Calculated properties

With PET-OMAD-S (machine-learned potential), we obtain for Ga₂CuTa (space group P4/mmm, No. 123) a shear modulus (Hill average) of 65.42 GPa, a Young's modulus (Hill average) of 169.6 GPa, an elastic constant C11 of 204.8 GPa, an elastic constant C12 of 103.7 GPa, an elastic constant C13 of 101.8 GPa and an elastic constant C33 of 223.9 GPa.
Calculations on AlInLi₂S₂Se₂ (space group C2, No. 5) with PET-OMat-S (machine-learned potential) yield a shear modulus (Hill average) of 18.24 GPa, a Young's modulus (Hill average) of 46.98 GPa, a Poisson's ratio (Hill average) of 0.288, a longitudinal speed of sound in a polycrystal of 4.275 km/s, a transverse speed of sound in a polycrystal of 2.334 km/s and an elastic Debye temperature of 270.9 K.
With PET-MAD-S 1.6 (machine-learned potential), we obtain for In₃RhIrTi₃ (space group P6̄, No. 174) a shear modulus (Hill average) of 60.49 GPa, a Young's modulus (Hill average) of 157.2 GPa, an elastic constant C11 of 211.3 GPa, an elastic constant C12 of 98.43 GPa, an elastic constant C13 of 89.43 GPa and an elastic constant C33 of 199.4 GPa.
Calculations on ZnAu₂SiTe₄ (space group I4̄2m, No. 121) with DFT-PBEsol yield a shear modulus (Hill average) of 17.84 GPa, a Young's modulus (Hill average) of 48.44 GPa, an elastic constant C11 of 71.38 GPa, an elastic constant C12 of 47.30 GPa, an elastic constant C13 of 50.32 GPa and an elastic constant C33 of 70.78 GPa.
With PET-OMAD-S (machine-learned potential), we obtain for La2AgAl7 (space group P4mm) a shear modulus (Hill average) of 31.67 GPa, a Young's modulus (Hill average) of 82.75 GPa, an elastic constant C11 of 100.1 GPa, an elastic constant C12 of 55.75 GPa, an elastic constant C13 of 52.67 GPa and an elastic constant C33 of 120.4 GPa.
Calculations on ZnCd₆S₇ (space group R3m, No. 160) with PET-OMat-S (machine-learned potential) yield a shear modulus (Hill average) of 18.54 GPa, a Young's modulus (Hill average) of 49.97 GPa, an elastic constant C11 of 83.46 GPa, an elastic constant C12 of 40.84 GPa, an elastic constant C13 of 37.51 GPa and an elastic constant C33 of 93.61 GPa.
Calculations on BiAgCaSr (space group F4̄3m, No. 216) with DFT (LDA) yield a shear modulus (Hill average) of 22.71 GPa, a Young's modulus (Hill average) of 58.06 GPa, an elastic constant C11 of 74.26 GPa, an elastic constant C12 of 28.39 GPa, an elastic constant C44 of 22.56 GPa and a Poisson's ratio (Hill average) of 0.279.
Calculations on In₄P₃Sb (space group Pmm2, No. 25) with DFT-PBEsol yield a shear modulus (Hill average) of 28.26 GPa, a Young's modulus (Hill average) of 73.04 GPa, a Poisson's ratio (Hill average) of 0.292, a Vickers hardness (empirical estimate) of 4.267 GPa, a longitudinal speed of sound in a polycrystal of 4.350 km/s and a transverse speed of sound in a polycrystal of 2.356 km/s.
With DFT-PBEsol, we obtain for SnGeSi4 (space group Imm2) a shear modulus (Hill average) of 49.69 GPa, a Young's modulus (Hill average) of 122.8 GPa, a Poisson's ratio (Hill average) of 0.235, a Vickers hardness (empirical estimate) of 7.503 GPa and a longitudinal speed of sound in a polycrystal of 6.210 km/s.
Calculations on Rh₂NbHf₃ (space group P4/mmm, No. 123) with PET-MAD-S 1.6 (machine-learned potential) yield a shear modulus (Hill average) of 44.93 GPa, a Young's modulus (Hill average) of 121.9 GPa, an elastic constant C11 of 190.0 GPa, an elastic constant C12 of 156.1 GPa, an elastic constant C13 of 98.38 GPa and an elastic constant C33 of 198.3 GPa.
Calculations on AuAlTe2 (space group I-42d) with DFT-PBEsol yield a shear modulus (Hill average) of 19.86 GPa, a Young's modulus (Hill average) of 53.38 GPa, an elastic constant C11 of 74.21 GPa, an elastic constant C12 of 48.28 GPa and an elastic constant C13 of 48.83 GPa.
Calculations on AuFeMnC (space group P2/m, No. 10) with PET-OMat-S (machine-learned potential) yield a shear modulus (Hill average) of 64.55 GPa, a Young's modulus (Hill average) of 172.0 GPa, a highest zone-centre vibration of the computed cell of 687.5 cm⁻¹, an energy of mixing from Mn2AuC and Fe2AuC in the R-3m structure of -4.277 meV/atom, a Poisson's ratio (Hill average) of 0.332 and a longitudinal speed of sound in a polycrystal of 4.773 km/s.
Calculations on Ge₃SnO₆ (space group R3̄, No. 148) with MACE-MPA-0 (machine-learned potential) yield a shear modulus (Hill average) of 54.38 GPa, a Young's modulus (Hill average) of 135.7 GPa, an elastic constant C11 of 201.2 GPa, an elastic constant C12 of 101.2 GPa, an elastic constant C13 of 22.63 GPa and an elastic constant C33 of 146.4 GPa.
Calculations on RhIrMo₂ (space group Cmmm, No. 65) with PET-OMat-S (machine-learned potential) yield a shear modulus (Hill average) of 149.9 GPa, a Young's modulus (Hill average) of 381.3 GPa, a Poisson's ratio (Hill average) of 0.272, a longitudinal speed of sound in a polycrystal of 5.927 km/s, a transverse speed of sound in a polycrystal of 3.319 km/s and an elastic Debye temperature of 447.4 K.
With PET-OMat-S (machine-learned potential), we obtain for FeRuZrSc (space group F4̄3m, No. 216) a shear modulus (Hill average) of 60.82 GPa, a Young's modulus (Hill average) of 159.6 GPa, an elastic constant C11 of 254.2 GPa, an elastic constant C12 of 85.04 GPa, an elastic constant C44 of 48.65 GPa and a Poisson's ratio (Hill average) of 0.312.
With PET-OMat-S (machine-learned potential), we obtain for In5As4Sb (space group I-4m2) a shear modulus (Hill average) of 23.07 GPa, a Young's modulus (Hill average) of 59.20 GPa, an elastic constant C11 of 80.33 GPa, an elastic constant C12 of 20.56 GPa, an elastic constant C13 of 35.60 GPa and an elastic constant C33 of 64.88 GPa.